First-principles data

formula  symmetry  method  remark  formation energy [eV per atom]
Sc2SSe2  Immm  SCAN  -  -2.00
Al<sub>2</sub>GeO  I-42d, no. 122  r2SCAN  -  -1.01
HfZrTiSe6  Cm  rVV10  -  -1.21
LaBN<sub>2</sub>  R-3m, no. 166  vdW-DF-C09  -  -1.49
TaWS<sub>3</sub>Se  P3m1, no. 156  RPA@r2SCAN  -  -0.99
ordered InAlTe<sub>1.5</sub>S<sub>1.5</sub>  Cm, no. 8  PET-MAD-S 1.6+D3(BJ) (machine-learned potential)  -  -0.68
Sr<sub>2</sub>LaTaSe<sub>6</sub>  R-3, no. 148  GAM  -  -1.08
Mg<sub>4</sub>LaCd  P4/mmm, no. 123  WC  -  -0.09
Ti2AgAl3  Cmmm  LDA  -  -0.38
TeAsBr  P3m1, no. 156  r2SCAN+D3(BJ)  -  -0.34
BaMg<sub>2</sub>PAs  P3m1, no. 156  PET-MAD-S 1.6 (machine-learned potential)  -  -1.15
MgCu2SnTe4  P-42m  LAK  doubtful: it includes the strain energy of another functional's geometry  -0.37
Ta<sub>3</sub>NbW<sub>2</sub>C<sub>3</sub>  P3m1, no. 156  HSE06  -  -0.51
Li<sub>2</sub>TeI<sub>4</sub>Br<sub>2</sub>  C2, no. 5  SCAN  doubtful: it includes the strain energy of another functional's geometry  -0.97
ordered GaP<sub>0.5</sub>As<sub>0.5</sub>  P2<sub>1</sub>/m, no. 11  PET-OMAD-S (machine-learned potential)  -  -0.22
RhAl<sub>3</sub>  Pmmn, no. 59  HSE06  doubtful: it includes the strain energy of another functional's geometry  -0.71